Simulation summary

Q: What does r2SCAN+rVV10 give for the (100) surface of tetragonal (P42/nmc) Hf0.5Zr0.5O2 (indexed on the primitive cell, with water at a chemical potential of -1.5 eV from a free molecule's energy at 0 K, lowest termination found) (remark: this method missed its lab check)?
A: The surface energy is 1.55 J/m².

Task: estimate the r2SCAN+rVV10 result for the (010) surface of polar orthorhombic (Pmn21) HfO2 (with water at a chemical potential of -1.0 eV from a free molecule's energy at 0 K, lowest termination found) (remark: not checked against measurements).
Answer: surface energy 1.28 J/m² and water coverage 0 H2O per nm²

Task: estimate the r2SCAN+rVV10 result for the (201) surface of antipolar orthorhombic (Pbca) ZrO2 (long axis a, with water at a chemical potential of -1.0 eV from a free molecule's energy at 0 K, lowest termination found) (remark: this method missed its lab check).
Answer: surface energy 1.28 J/m²